Computed values

PBEsol gives Ge2PbSn (Pmc2_1) an E_f of 0.18 eV atom⁻¹.
PBEsol+D3(BJ) gives LaSiAl3 (I4mm) an E_f of -0.40 eV atom⁻¹.
OFR2 predicts that W2RhC (P63/mmc) (remark: doubtful: it includes the strain energy of another functional's geometry) has an E_f of 0.02 eV atom⁻¹.
r2SCAN+rVV10 gives CaS5Se3Zn7 (P3m1) an E_f of -1.03 eV atom⁻¹.